DFT results

compound	space group	case	theory	CBM effective mass [m0]
strontium lanthanum gallate	I4mm	-	GGA-PBEsol	0.64
WMoTe4	-	sheet, +1.6% biaxial strain in its plane	r²SCAN	0.36
WMoS4	-	ultrathin sheet, +1.5% biaxial strain in its plane	GGA-PBE	0.37
GeSiO4	F-43m	-	PBEsol+U	0.48